Re dopant at the coincidence-site-lattice interface between Mo(110) and two stacked graphene sheets, one solute atom per 1.12 nm², matched at 16:22 surface cells, rotated by 6.2°, graphene strained by -0.1% and -2.6%; r2SCAN+rVV10 (remark: not checked against measurements; an idealized interface, with no sites tried inside the graphene); E<sub>seg</sub>^FS, solute from a bulk substitutional site in Mo to the Mo fracture surface (negative = binding) 0.01 eV
gallium nitride, technetium atom occupying a gallium lattice site, charge +1, spin 1/2, about Cs symmetry, nucleus: Ga with 4 N at 1.93 to 1.99 Å, 3.21 Å from the atom with the most spin, mean of 2 alike; r2SCAN on HSE06 geometries (remark: the isotropic part lacks core polarization; in a test radical the isotropic part was over 25% off the all-electron value); ⁶⁹Ga isotropic hyperfine coupling 85.6 MHz; ⁶⁹Ga anisotropic hyperfine parameter b (A∥ = a + 2b) 5.76 MHz